Simulation summary

formula; case; theory; remark; result
bare Cu(111); ordered monolayer of the phosphonic acid C2H7O3P (R-PO(OH)2 → RPO3H* + ½ H2, R = ethyl), 5.21 molecules per nm², 2 per cell; rev-vdW-DF2; "this kind of calculation missed its lab check; such changes were mostly too negative"; overlayer-induced change in work function ΔW -1.24 eV
Mo(110) (clean surface); ordered monolayer of the phosphonic acid C10H6F17O3P (R-PO(OH)2 → RPO3* + H2, R = 1H,1H,2H,2H-perfluorodecyl), 2.86 molecules per nm², 1 per cell; r²SCAN+rVV10 on rev-vdW-DF2 geometries; "this kind of calculation missed its lab check; such changes were mostly too negative"; overlayer-induced change in work function ΔW -0.89 eV
(001) face of bare monoclinic HfO2; ordered monolayer of the amine C12H27N (R-NH2 → RNH2*, R = dodecyl), 2.53 molecules per nm², 2 per cell; r²SCAN+rVV10 on rev-vdW-DF2 geometries; "this kind of calculation missed its lab check; such changes were mostly too negative; includes a rearrangement of the surface"; change in work function after coating, taken as the vacuum-level step with band bending neglected -1.63 eV
bare W(110); ordered monolayer of the carboxylic acid C3H6O2 (R-COOH → RCOO* + ½ H2, R = ethyl), 4.04 molecules per nm², 2 per cell; optB88-vdW on rev-vdW-DF2 geometries; "this kind of calculation missed its lab check; such changes were mostly too negative; noisy by about 0.05 eV"; overlayer-induced change in work function ΔW -1.87 eV
H–Si(111) (one H on each surface Si); ordered monolayer of the alkyne C14H26 (Si-H* + R-C≡CH → Si-CH=CHR*, R = dodecyl), 3.13 molecules per nm², 2 per cell; BEEF-vdW on rev-vdW-DF2 geometries; "this kind of calculation missed its lab check; such changes were mostly too negative"; change in work function after coating, taken as the vacuum-level step with band bending neglected -0.85 eV
bare α-Al2O3(0001); ordered monolayer of the carboxylic acid C5H10O2 (R-COOH → RCOO* + H*, R = butyl, H* on a surface anion), 2.56 molecules per nm², 1 per cell; BEEF-vdW on rev-vdW-DF2 geometries; "this kind of calculation missed its lab check; such changes were mostly too negative"; change in work function after coating, taken as the vacuum-level step with band bending neglected -0.91 eV
Ru(0001) (clean surface); ordered monolayer of the carboxylic acid C12H24O3 (R-COOH → RCOO* + ½ H2, R = 11-hydroxyundecyl), 5.29 molecules per nm², 1 per cell; r²SCAN+rVV10 on rev-vdW-DF2 geometries; "this kind of calculation missed its lab check; such changes were mostly too negative"; overlayer-induced change in work function ΔW -2.27 eV
Ag(111) (clean surface); ordered monolayer of the thiol C18H38S (R-SH → RS* + ½ H2, R = octadecyl), 3.97 molecules per nm², 2 per cell; rev-vdW-DF2; "this kind of calculation missed its lab check; without the metal adatoms that real thiolates bind; such changes were mostly too negative"; overlayer-induced change in work function ΔW -0.77 eV
Co(0001) (clean surface); ordered monolayer of the thiol C12H23F3S (R-SH → RS* + ½ H2, R = 12,12,12-trifluorododecyl), 3.81 molecules per nm², 1 per cell; r²SCAN+rVV10 on rev-vdW-DF2 geometries; "this kind of calculation missed its lab check; such changes were mostly too negative"; overlayer-induced change in work function ΔW -1.14 eV
bare (100) surface of TiN; ordered monolayer of the phosphonic acid C6H7O3P (R-PO(OH)2 → RPO3H* + ½ H2, R = phenyl), 4.48 molecules per nm², 2 per cell; BEEF-vdW on rev-vdW-DF2 geometries; "this kind of calculation missed its lab check; such changes were mostly too negative"; overlayer-induced change in work function ΔW 0.21 eV
4H-SiC(0001), with one OH on each top Si atom; ordered monolayer of the silanetriol C8H20O3Si (O-H* + R-Si(OH)3 → O-Si(OH)2R* + H2O, R = octyl), 4.88 molecules per nm², 2 per cell; rev-vdW-DF2; "this kind of calculation missed its lab check; on the hexagonally stacked one of this polytype's two terraces; such changes were mostly too negative; the silanes aren't cross-linked"; change in work function after coating, taken as the vacuum-level step with band bending neglected 0.31 eV
H/Ge(100)-(2×1) (1 H on each dimer atom); ordered monolayer of the alkyne C12H5F17 (Ge-H* + R-C≡CH → Ge-CH=CHR*, R = 1H,1H,2H,2H-perfluorodecyl), 3.13 molecules per nm², 2 per cell; r²SCAN+rVV10 on rev-vdW-DF2 geometries; "this kind of calculation missed its lab check; such changes were mostly too negative"; change in work function after coating, taken as the vacuum-level step with band bending neglected 0.85 eV
(101) surface of α-cristobalite SiO2 with a single-silanol density of 4.9 nm⁻²; ordered monolayer of the aminosilane C12H29NSi (O-H* + R-SiMe2(NMe2) → O-SiMe2R* + HNMe2, R = octyl), 2.45 molecules per nm², 2 per cell; rev-vdW-DF2; "this kind of calculation missed its lab check; such changes were mostly too negative"; change in work function after coating, taken as the vacuum-level step with band bending neglected -0.76 eV
bare Au(111); ordered monolayer of the phosphonic acid C6H7O3P (R-PO(OH)2 → RPO3H* + ½ H2, R = phenyl), 3.92 molecules per nm², 2 per cell; BEEF-vdW on rev-vdW-DF2 geometries; "this kind of calculation missed its lab check; such changes were mostly too negative; without the herringbone reconstruction"; overlayer-induced change in work function ΔW -0.94 eV
(001) face of bare monoclinic WO3; ordered monolayer of the carboxylic acid C5H10O2 (R-COOH → RCOO* + H*, R = butyl, H* on a surface anion), 3.69 molecules per nm², 2 per cell; optB88-vdW on rev-vdW-DF2 geometries; "this kind of calculation missed its lab check; such changes were mostly too negative; protons moved, so the layer isn't quite the equation's product"; change in work function after coating, taken as the vacuum-level step with band bending neglected -1.91 eV
bare (101)-oriented anatase TiO2 substrate; ordered monolayer of the amine C6H7N (R-NH2 → RNH2*, R = phenyl), 5.17 molecules per nm², 2 per cell; r²SCAN+rVV10 on rev-vdW-DF2 geometries; "this kind of calculation missed its lab check; such changes were mostly too negative"; change in work function after coating, taken as the vacuum-level step with band bending neglected -2.37 eV
(-111) face of bare monoclinic ZrO2; ordered monolayer of the carboxylic acid C3H6O2 (R-COOH → RCOO* + H*, R = ethyl, H* on a surface anion), 4.51 molecules per nm², 2 per cell; rev-vdW-DF2; "this kind of calculation missed its lab check; such changes were mostly too negative"; change in work function after coating, taken as the vacuum-level step with band bending neglected -0.91 eV